rhombohedral BaTiO3 (+0.5% [11-20] uniaxial strain) was studied in rigid-ion Morse (force field) (remark: doubtful), where its strain energy per atom equals 0.226 meV atom⁻¹ and its uniaxial tensile stress (negative in compression) equals 1.170 GPa.